Computed values

## O2 adsorbed on Ru(0001) precovered with 2.9 tmm per nm², 1.02 nm² cell, tmm: trimethylenemethane
rev-vdW-DF2 results
remark: an adsorbed state may be short-lived
adsorbate net charge from Bader charge analysis: -0.99 e
change in surface work function after adsorption: 0.33 eV
highest unscaled harmonic adsorbate frequency ω_max: 638 cm^-1